Calculated properties

PBE+D3(BJ) predicts that orthorhombic Mo3VS8 (Imm2, no. 44) has a longest S bond length in the first coordination shell of 2.398 Å.
PBE gives chalcostibite CuSbS2 (Pnma) (+1.6% biaxial strain in the (001) plane) a longest S bond length in the first coordination shell of 2.633 Å and a strain along the (001) plane normal of -1.365 %.
r2SCAN predicts that orthorhombic In6Ga2Te7S (Amm2, no. 38) (+1% uniaxial strain along [100]) has a longest S bond length in the first coordination shell of 2.500 Å and a strain averaged over the two transverse directions of -0.261 %.
PBE+D3(BJ) predicts that monoclinic TaW3S2Se6 (Pm, no. 6) (+0.75% uniaxial strain along [001]) has a longest S bond length in the first coordination shell of 2.427 Å and a strain averaged over the two transverse directions of -0.035 %.
PBE gives Zn2Hg2S2TeSe (Pm) (-1% biaxial strain in the (001) plane) a longest S bond length in the first coordination shell of 2.614 Å and a strain along the (001) plane normal of 0.940 %.
PBE gives orthorhombic Na2LiS3 (Amm2, no. 38) (at 1.5 GPa) a longest S bond length in the first coordination shell of 2.175 Å and a relative volume change of -4.689 %.
PBE+D3(BJ) predicts that monoclinic NbWS2Se2 (Pm, no. 6) (-0.75% uniaxial strain along [010]) has a longest S bond length in the first coordination shell of 2.439 Å and a strain averaged over the two transverse directions of 0.136 %.
PBE gives orthorhombic MnS2 (manganese disulfide) (Pnnm, no. 58) a longest S bond length in the first coordination shell of 2.367 Å.